Calculated properties

We ran r²SCAN on a B–Hf defect pair (B<sub>Si</sub>–Hf<sub>Si</sub>) in beta-Si<sub>3</sub>N<sub>4</sub> (P6<sub>3</sub>/m, No. 176) (minimum-energy configuration at every charge state) (remark: not checked against measurements) and found that its (0/-) CTL above the VBM is 0.42 eV, its pressure coefficient of ε(0/-1) − E<sub>V</sub> is 4 meV/GPa and its d[E<sub>C</sub> − ε(0/-1)]/dP is 11 meV/GPa.